Computed values

- trigonal ordered In<sub>0.375</sub>Ga<sub>0.625</sub>Se<sub>0.625</sub>S<sub>0.375</sub> in #156: MACE-MPA-0+D3(BJ) (machine-learned potential) heat of formation -0.59 eV per atom
- orthorhombic ordered ZrNbSn<sub>0.5</sub>Ge<sub>0.5</sub> in #63: PET-OMat-S (machine-learned potential) heat of formation -0.52 eV per atom